First-principles data

We ran PBEsol (partly with r²SCAN force constants) + T-matrix and Boltzmann transport on Ir on Si's site in 4H-SiC (space group P63mc) (4H polytype, hexagonal (h) Si site, charge +1, no free-carrier scattering, 1e20 defects/cm³, 300 K, relaxation-time approximation) (remark: the same calculation in r2SCAN missed its lab check on dopants that give free carriers; the defect's scattering is probably a little low; from a small supercell, whose images affect the defect strongly; the force constants are rough) and found that its frequency below which phonons contribute 50% of κL is 6.0 THz and its MFP below which phonons contribute 50% of the lattice thermal conductivity is 91 nm.